Calculations on Cd$_{2}$BaSb$_{2}$ (space group I4/mmm) with HSEsol yield a calculated bandgap of 0.0 eV.